DFT results

formula, symmetry, system, functional, remark, result
LiMnPO5, P-1, "neutral manganese on the lithium site, periodic cell with 32 atoms", AM05+U, -, M_tot per cell 4 Bohr magnetons; largest atomic spin magnetic moment 4.606 Bohr magnetons
InGaSe2, P-6m2, "neutral In-on-Se antisite (site 1 of 4), 48-atom cell", optPBE-vdW, doubtful, M_tot per cell 0.337 Bohr magnetons; largest atomic spin magnetic moment 0.026 Bohr magnetons
Ba2F2BrI, P4mm, "Te substituting for Br, 1 in 4", GGA-PBEsol, -, M_tot per cell 1 Bohr magnetons
Sn2TiO4, P4_2/mbc, "tin-site zirconium, sublattice concentration 1/8", r²SCAN, -, M_tot per cell 2 Bohr magnetons; largest atomic spin magnetic moment 0.376 Bohr magnetons
ScIn2AlN4, P2/m, "neutral indium vacancy (site 1 of 2), periodic cell with 32 atoms", r²SCAN, "doubtful: the moment doesn't fit the electron count, so bands are partly filled on this k-mesh", M_tot per cell 1.196 Bohr magnetons; largest atomic spin magnetic moment 0.186 Bohr magnetons
kesterite copper zinc germanium sulfide, -, "germanium-site tantalum, sublattice concentration 1/4", DFT-LDA, "doubtful: the moment doesn't fit the electron count, so bands are partly filled on this k-mesh", M_tot per cell 0.719 Bohr magnetons; largest atomic spin magnetic moment 0.484 Bohr magnetons
alpha-lead(II) oxide, P4/nmm, "lead-site ruthenium, sublattice concentration 1/16", GGA-PBEsol, "doubtful: the moment doesn't fit the electron count, so bands are partly filled on this k-mesh", M_tot per cell 2.148 Bohr magnetons; largest atomic spin magnetic moment 1.854 Bohr magnetons
CZTS (Cu2ZnSnS4), I-42m, "copper-site chromium, sublattice concentration 1/8", r²SCAN+rVV10, -, M_tot per cell 4.926 Bohr magnetons; largest atomic spin magnetic moment 3.756 Bohr magnetons
CaMnGe2O7, C2, "neutral oxygen vacancy (site 2 of 4), periodic cell with 33 atoms", PBEsol+U, -, M_tot per cell 11 Bohr magnetons; largest atomic spin magnetic moment 3.822 Bohr magnetons
Bi6MoO12, R-3, "oxygen-site phosphorus (next to 2 Bi), sublattice concentration 1/24", HSE, -, M_tot per cell 1 Bohr magnetons; largest atomic spin magnetic moment 0.504 Bohr magnetons
hexagonal GST-147, P-3m1, "germanium-site cobalt, sublattice concentration 1/4", r²SCAN+rVV10, "doubtful: the moment doesn't fit the electron count, so bands are partly filled on this k-mesh", M_tot per cell 2.715 Bohr magnetons; largest atomic spin magnetic moment 1.998 Bohr magnetons
beta-Al2TiO5, Cmcm, "Fe substituting for Al, 1 in 12", WC, -, M_tot per cell 5 Bohr magnetons; largest atomic spin magnetic moment 4.008 Bohr magnetons
CrRh7, Fm-3m, "Mn substituting for Cr, 1 in 4", HSE, doubtful, M_tot per cell 11.98 Bohr magnetons
Al4PAs3, Pm, "neutral Al-on-P antisite, 32-atom cell", GGA-PBEsol, -, M_tot per cell 1.995 Bohr magnetons; largest atomic spin magnetic moment 0.152 Bohr magnetons
Ag2In2S3Te, C2, "sulfur-site arsenic (site 2 of 2), sublattice concentration 1/12", r²SCAN+rVV10, -, M_tot per cell 1 Bohr magnetons; largest atomic spin magnetic moment 0.321 Bohr magnetons
CrPt6Cu, Fm-3m, "neutral Cr-on-Cu antisite, 32-atom cell", GGA-PBEsol, doubtful, M_tot per cell 11.5 Bohr magnetons